Calculated properties

- trigonal zinc indium telluride ZnInTe in P3m1: r2SCAN+rVV10 theoretical bandgap 0.00 eV
- triclinic B3La2N6Y in P-1: HSE06 theoretical bandgap 3.20 eV
- trigonal AuBa5Hf2O18ScSrTi2 in P3m1: HSE06 theoretical bandgap 2.91 eV
- monoclinic Al2Cd4Li5S12V in C2: r²SCAN theoretical bandgap 1.05 eV
- monoclinic cesium lanthanum bismuth selenide Cs3LaBi2Se6 in C2/m: HSE06 theoretical bandgap 2.59 eV
- orthorhombic magnesium gold sulfide MgAu2S2 in Pna2_1: r2SCAN+rVV10 theoretical bandgap 2.06 eV
- Cs2NaOsO6 in P1: r²SCAN theoretical bandgap 1.44 eV
- chalcopyrite CdGeAs2 in I-42d: HSE06 theoretical bandgap 0.52 eV [experimental value: band gap 0.53 eV (0 K)]